RPBE//rev-vdW-DF2 predicts that the loss of one H atom from adsorbed Ir(CH$_2$CHCH$_2$)$_3$ to the Ir(111) surface, leaving Ir(CH$_2$CHCH$_2$)$_2$(CH$_2$CCH$_2$)* and H*, at an oxygen precoverage of 7.4 atoms per nm² (slab area 1.61 × 10⁻¹⁴ cm² per cell) (remark: the barrier may be far too high, as the path may not begin at the reactant's lowest pose; it binds differently on the clean surface) has a ΔE$_a$,app (covered − clean), with gas-phase reference states of 0.72 eV.